crystal & symmetry & functional & result \\
\hline
witherite (BaCO$_3$) & - & r2SCAN + spin-orbit coupling & valence-band spin splitting 0.00 meV; spin-splitting parameter α of the valence band 0.00 eV Å; spin splitting Δ$_{CB}$ 0.00 meV; SOC-induced spin-splitting parameter α (conduction band) 0.00 eV Å \\
orthorhombic Rb$_2$UOS$_3$ & Immm & r2SCAN + spin-orbit coupling & valence-band spin splitting 0.00 meV; spin-splitting parameter α of the valence band 0.00 eV Å; spin splitting Δ$_{CB}$ 0.00 meV; SOC-induced spin-splitting parameter α (conduction band) 0.00 eV Å \\
monoclinic Tl$_4$BiF$_7$ & C2/m & r2SCAN + spin-orbit coupling & valence-band spin splitting 0.00 meV; spin-splitting parameter α of the valence band 0.00 eV Å; spin splitting Δ$_{CB}$ 0.00 meV; SOC-induced spin-splitting parameter α (conduction band) 0.00 eV Å \\
monoclinic KAl$_5$S$_8$ & C2/m & r2SCAN + spin-orbit coupling & valence-band spin splitting 0.00 meV; spin-splitting parameter α of the valence band 0.00 eV Å; spin splitting Δ$_{CB}$ 0.00 meV; SOC-induced spin-splitting parameter α (conduction band) 0.00 eV Å \\
orthorhombic Sr$_3$AsN & Pnma & r2SCAN + spin-orbit coupling & valence-band spin splitting 0.00 meV; spin-splitting parameter α of the valence band 0.00 eV Å; spin splitting Δ$_{CB}$ 0.00 meV; SOC-induced spin-splitting parameter α (conduction band) 0.00 eV Å \\
monoclinic C$_{10}$H$_6$I$_2$ & Cc & r2SCAN + spin-orbit coupling & valence-band spin splitting 23 meV; spin-splitting parameter α of the valence band 0.14 eV Å; spin splitting Δ$_{CB}$ 0.00 meV \\
monoclinic C$_{12}$H$_{13}$BrO$_3$ & P2$_1$ & r2SCAN + spin-orbit coupling & valence-band spin splitting 10 meV; spin-splitting parameter α of the valence band 0.13 eV Å; spin splitting Δ$_{CB}$ 1 meV \\
monoclinic Ba$_2$As$_3$O$_6$Br & P2$_1$/m & r2SCAN + spin-orbit coupling & valence-band spin splitting 0.00 meV; spin-splitting parameter α of the valence band 0.00 eV Å; spin splitting Δ$_{CB}$ 0.00 meV; SOC-induced spin-splitting parameter α (conduction band) 0.00 eV Å \\
Cs2AgGaCl6 & Fm-3m & r2SCAN + spin-orbit coupling & valence-band spin splitting 0.00 meV; spin-splitting parameter α of the valence band 0.00 eV Å; spin splitting Δ$_{CB}$ 0.00 meV; SOC-induced spin-splitting parameter α (conduction band) 0.00 eV Å \\
C12H12IN3O & P-1 & r2SCAN + spin-orbit coupling & valence-band spin splitting 0.00 meV; spin-splitting parameter α of the valence band 0.00 eV Å; spin splitting Δ$_{CB}$ 0.00 meV; SOC-induced spin-splitting parameter α (conduction band) 0.00 eV Å \\
Rb3Na2NpO6 & C2/m & r2SCAN + spin-orbit coupling & valence-band spin splitting 0.00 meV; spin-splitting parameter α of the valence band 0.00 eV Å; spin splitting Δ$_{CB}$ 0.00 meV; SOC-induced spin-splitting parameter α (conduction band) 0.00 eV Å \\
Rb2NaCdCl5 & Cmc21 & r2SCAN + spin-orbit coupling & valence-band spin splitting 8 meV; spin-splitting parameter α of the valence band 0.13 eV Å; spin splitting Δ$_{CB}$ 0.00 meV \\
monoclinic K$_6$HBr$_3$Cl$_2$ & C2/m & r2SCAN + spin-orbit coupling & valence-band spin splitting 0.00 meV; spin-splitting parameter α of the valence band 0.00 eV Å; spin splitting Δ$_{CB}$ 0.00 meV; SOC-induced spin-splitting parameter α (conduction band) 0.00 eV Å \\
LaWB4 & Pbam & r2SCAN + spin-orbit coupling & valence-band spin splitting 0.00 meV; spin-splitting parameter α of the valence band 0.00 eV Å; spin splitting Δ$_{CB}$ 0.00 meV; SOC-induced spin-splitting parameter α (conduction band) 0.00 eV Å \\
orthorhombic CsNaZrSe$_3$ & Cmcm & r2SCAN + spin-orbit coupling & valence-band spin splitting 0.00 meV; spin-splitting parameter α of the valence band 0.00 eV Å; spin splitting Δ$_{CB}$ 0.00 meV; SOC-induced spin-splitting parameter α (conduction band) 0.00 eV Å \\
monoclinic Li$_2$HgP$_4$O$_{12}$ & P2$_1$/c & r2SCAN + spin-orbit coupling & valence-band spin splitting 0.00 meV; spin-splitting parameter α of the valence band 0.00 eV Å; spin splitting Δ$_{CB}$ 0.00 meV; SOC-induced spin-splitting parameter α (conduction band) 0.00 eV Å \\
tetragonal ZnPtTeO$_6$ & P4$_2$nm & r2SCAN + spin-orbit coupling & valence-band spin splitting 100 meV; spin splitting Δ$_{CB}$ 0.00 meV; SOC-induced spin-splitting parameter α (conduction band) 0.09 eV Å \\
hexagonal TiS$_2$ & P6$_3$mc & r2SCAN + spin-orbit coupling & valence-band spin splitting 0.00 meV; spin splitting Δ$_{CB}$ 0.00 meV \\
monoclinic In$_2$HfI$_4$Br$_2$ & C2/m & r2SCAN + spin-orbit coupling & valence-band spin splitting 0.00 meV; spin-splitting parameter α of the valence band 0.00 eV Å; spin splitting Δ$_{CB}$ 0.00 meV; SOC-induced spin-splitting parameter α (conduction band) 0.00 eV Å \\
orthorhombic Cs$_2$ZnGe$_2$O$_6$ & C222$_1$ & r2SCAN + spin-orbit coupling & valence-band spin splitting 0.00 meV; spin splitting Δ$_{CB}$ 0.00 meV \\
Cs8Ga5H15 & Fd-3 & r2SCAN + spin-orbit coupling & valence-band spin splitting 0.00 meV; spin-splitting parameter α of the valence band 0.00 eV Å; spin splitting Δ$_{CB}$ 0.00 meV; SOC-induced spin-splitting parameter α (conduction band) 0.00 eV Å \\
monoclinic C$_{17}$H$_{12}$FNO$_3$ & P2$_1$ & r2SCAN + spin-orbit coupling & valence-band spin splitting 0.00 meV; spin splitting Δ$_{CB}$ 0.00 meV \\
orthorhombic Li$_3$GaGeO$_5$ & Pna2$_1$ & r2SCAN + spin-orbit coupling & valence-band spin splitting 5 meV; spin splitting Δ$_{CB}$ 0.00 meV \\
triclinic C$_9$H$_{11}$FN$_6$O$_2$ & P$\bar{1}$ & r2SCAN + spin-orbit coupling & valence-band spin splitting 0.00 meV; spin-splitting parameter α of the valence band 0.00 eV Å; spin splitting Δ$_{CB}$ 0.00 meV; SOC-induced spin-splitting parameter α (conduction band) 0.00 eV Å \\
C14H10Br2Cu2N4 & P21/c & r2SCAN + spin-orbit coupling & valence-band spin splitting 0.00 meV; spin-splitting parameter α of the valence band 0.00 eV Å; spin splitting Δ$_{CB}$ 0.00 meV; SOC-induced spin-splitting parameter α (conduction band) 0.00 eV Å \\
triclinic C$_{17}$H$_{10}$FN$_3$O$_2$ & P$\bar{1}$ & r2SCAN + spin-orbit coupling & valence-band spin splitting 0.00 meV; spin-splitting parameter α of the valence band 0.00 eV Å; spin splitting Δ$_{CB}$ 0.00 meV; SOC-induced spin-splitting parameter α (conduction band) 0.00 eV Å \\
monoclinic LiSrAlF$_6$ & P2$_1$/c & r2SCAN + spin-orbit coupling & valence-band spin splitting 0.00 meV; spin-splitting parameter α of the valence band 0.00 eV Å; spin splitting Δ$_{CB}$ 0.00 meV; SOC-induced spin-splitting parameter α (conduction band) 0.00 eV Å \\
orthorhombic MgSeO$_4$ & Pnma & r2SCAN + spin-orbit coupling & valence-band spin splitting 0.00 meV; spin-splitting parameter α of the valence band 0.00 eV Å; spin splitting Δ$_{CB}$ 0.00 meV; SOC-induced spin-splitting parameter α (conduction band) 0.00 eV Å \\
orthorhombic KSrAsO$_4$ & P2$_1$2$_1$2$_1$ & r2SCAN + spin-orbit coupling & valence-band spin splitting 2 meV; spin splitting Δ$_{CB}$ 0.00 meV \\
trigonal SrYInBr$_6$ & P$\bar{3}$1c & r2SCAN + spin-orbit coupling & valence-band spin splitting 0.00 meV; spin-splitting parameter α of the valence band 0.00 eV Å; spin splitting Δ$_{CB}$ 0.00 meV; SOC-induced spin-splitting parameter α (conduction band) 0.00 eV Å \\
rhombohedral BaCdIn$_2$Cl$_6$ & R$\bar{3}$ & r2SCAN + spin-orbit coupling & valence-band spin splitting 0.00 meV; spin-splitting parameter α of the valence band 0.00 eV Å; spin splitting Δ$_{CB}$ 0.00 meV; SOC-induced spin-splitting parameter α (conduction band) 0.00 eV Å \\
monoclinic K$_4$Sr$_2$SnP$_4$ & Cc & r2SCAN + spin-orbit coupling & valence-band spin splitting 0.00 meV; spin-splitting parameter α of the valence band 0.05 eV Å; spin splitting Δ$_{CB}$ 0.00 meV \\